1. W$_2$SnS$_5$Te (space group Cm): optPBE-vdW formation energy -0.49 eV per atom
2. Au4Cd2Sn3BiSb2 (space group I-42m): DFT-PBEsol formation energy -0.10 eV per atom